Calculated properties

* the aqueous cleavage of the Al-O bond of Al(OH)2(H2O)-OSi(OH)3 (a cluster model of a silicate of Al) by HF2⁻ with NH4⁺, 3 further explicit waters, etchant at 1 mol/L, its parts already together, a path on which the metal first binds the new group: PBE0-D3(BJ)/SMD//B3LYP-D4 (remark: this method missed its lab check; the metal has fewer neighbors than in many solids, so may react far more easily than its film; the metal may hold too few waters; ωB97M-V's barriers on metals are below measured ones; forms with a further bridge, which can be much lower, were left out) Gibbs free energy barrier at 25 °C (largest rise from the reactants or any preceding minimum) 60.1 kJ mol⁻¹, log10 k (Eyring, per bond, k in s⁻¹, 25 °C, 1 M preassociated etchant) 2.3
* Ta at the (310)[001] Σ5 STGB of bcc Mo, substitutional at Mo site, 6.37 solute atoms/nm²: r²SCAN (remark: the solute's site lies off the boundary plane) closest Ta-Mo approach 2.72 Å, closest Ta-Ta approach 3.15 Å, Bader charge of the Ta solute 0.60 e, dilation normal to the GB plane relative to the clean GB 0.11 Å
* bare Ir(111), ordered monolayer of the thiol C4H10S (R-SH → RS* + ½ H2, R = butyl), 5.24 molecules per nm², 1 per cell: rev-vdW-DF2 (remark: this kind of calculation missed its lab check; such changes were mostly too negative) Φ_coated − Φ_uncoated -2.33 eV
* Ta at the coincidence interface of Ru(0001) with β-Si3N4(0001), one solute per 1.58 nm² of interface, lattice-matched at 25:3 surface cells with a 30° twist, mismatch strain of 2.6% and 2.6% taken up by Si3N4: r²SCAN (remark: not checked against measurements; an idealized interface, with no sites tried inside the Si3N4; includes a transfer of charge that parted faces wouldn't have) ΔE_seg^s, bulk Ru substitutional site → Si3N4 fracture surface (negative if segregation is favored) 0.85 eV
* clean C54 TiSi2(001) surface, N atom (bonded to 2 Si and 3 Ti of the surface) of reacted NF3 (split into N (on Si and Ti), F (on Si) and 2 × F (on Ti)), at a coverage of 0.64/nm²: PBEsol ΔSCF on r2SCAN+rVV10 geometries (remark: not checked against measurements; the thin slab distorts; the surface is metastable, as it has a lower form; other products may be lower) N 1s binding energy shift relative to N bonded to 3 F in gas-phase NF3, with the work function of the adsorbate-free surface added -12.59 eV
* perovskite-structured BaTiO3, (111) film at +2% biaxial strain, space group Cm, pseudocubic axes a ≤ b ≤ c, single domain at 0 K and fixed strain: LDA (remark: the same calculation in r2SCAN+rVV10 missed its lab check; the cell is polar, so this may be a frozen ferroelectric's response) lowest principal static dielectric constant 30.6, principal static dielectric constant ε2 (ε1 ≤ ε2 ≤ ε3) 50.5, maximum principal static relative permittivity 63.6
* amorphous In-Ga-Zn oxide (In:Ga:Zn = 10:1:1), In atom (with a share of the trapped electrons; neighbours O at 2.10, 2.12, 2.20, 2.30 and 2.39 Å; nearest metal In at 3.15 Å; 2.09 Å from the defect) at an O vacancy (charge 0; the missing O was bonded to 3 In; nearest metals In at 1.7 Å, In at 2.1 Å, In at 2.1 Å, In at 3.1 Å and In at 3.6 Å): r²SCAN (remark: such values missed their lab check, which had only other elements; a learned potential made the glass; the sign means little, as η is near 1) C_Q(¹¹⁵In) -162 MHz, EFG asymmetry parameter η 0.94
* wurtzite GaN (space group P63mc), Ni on Ga's site, charge 0, spin 3/2, about C3v symmetry, nucleus: N with 1 Ni at 1.95 Å and 3 Ga at 1.95 Å, 1.95 Å from the atom with the most spin, mean of 4 alike: PBEsol on HSE06 geometries a_iso(¹⁴N) 8.64 MHz, nitrogen-14 anisotropic hyperfine parameter (A∥ − a)/2 2.64 MHz, ¹⁴N quadrupole coupling constant e²qQ/h 0.19 MHz, local spin population from Voronoi analysis 0.239 electrons
* elementary step CH2CHCH2O* + O* → CH2CHCHO* + OH* on Ru(0001): optB88-vdW//rev-vdW-DF2 (remark: the same calculation in rev-vdW-DF2 missed its lab check) activation barrier from reactants adsorbed at infinite separation 1.67 eV
* an α-In2Se3-type monolayer of In2S3, at -2% biaxial strain, in a form that is polar, but stacked as AbBaC, on the polar form's lattice: r2SCAN+rVV10 (remark: not checked against measurements) relative energy (polar phase set to zero) 7.11 meV per 5-atom cell
* ZnMe2 adsorbed on bare amorphous InGaZnO4, coverage 0.86 per nm², intact: rev-vdW-DF2//r2SCAN+rVV10 (remark: not checked against measurements; one small patch, and a learned potential made the glass; at best metastable, as a reacted form is lower in r2SCAN+rVV10) adsorption energy (negative if bound) -0.97 eV
* dissociative attachment process e + LuBr2 → Br + LuBr⁻ in the gas phase: CCSD(T)//ωB97X-D3(BJ) (remark: not checked against measurements) thermodynamic energy threshold E_thr at 0 K 3.27 eV